r2SCAN molecular dynamics run on α-cristobalite SiO2(101) with 4.9 Si-H per nm², recoil ejection of H from the surface, kick along the outward normal to the H atom, which has 1 H-Si bond to the surface and is outermost, 1.63 nm² cell at 0 K, one trajectory after a recoil of 4.518 eV finished: magnetization integrated over the atomic spheres of the H at 1.93 fs = 0.00 Bohr magnetons, magnetization integrated over the atomic spheres of the H at 4.42 fs = 0.00 Bohr magnetons, magnetization integrated over the atomic spheres of the H at 8.16 fs = 0.32 Bohr magnetons, magnetization integrated over the atomic spheres of the H at 13.55 fs = 0.36 Bohr magnetons
r2SCAN molecular dynamics run on NH₂/NH-terminated β-Si₃N₄(0001) (6.0 and 6.0 nm⁻², respectively), recoil ejection of H from the surface, kick along the outward normal to the H atom, which has 1 H-N bond to the surface and is outermost, 1.50 nm² cell at 0 K, one trajectory after a recoil of 5.363 eV finished: magnetization integrated over the atomic spheres of the H at 1.82 fs = 0.00 Bohr magnetons, magnetization integrated over the atomic spheres of the H at 4.51 fs = 0.25 Bohr magnetons, magnetization integrated over the atomic spheres of the H at 8.9 fs = 0.35 Bohr magnetons, magnetization integrated over the atomic spheres of the H at 15.69 fs = 0.38 Bohr magnetons, magnetization integrated over the atomic spheres of the H at 23.26 fs = 0.38 Bohr magnetons
r2SCAN molecular dynamics run on clean Si(100)-p(2×2) buckled-dimer surface after addition of 1.7 HF per nm², recoil ejection of H from the surface, kick along the outward normal to the H atom, which has 1 H-Si bond to the surface and lies 0.07 Å below the highest atom, 1.18 nm² cell at 0 K, one trajectory after a recoil of 3.681 eV finished: magnetization integrated over the atomic spheres of the H at 2.14 fs = 0.00 Bohr magnetons, magnetization integrated over the atomic spheres of the H at 4.97 fs = 0.00 Bohr magnetons, magnetization integrated over the atomic spheres of the H at 9.24 fs = 0.32 Bohr magnetons, magnetization integrated over the atomic spheres of the H at 15.36 fs = 0.36 Bohr magnetons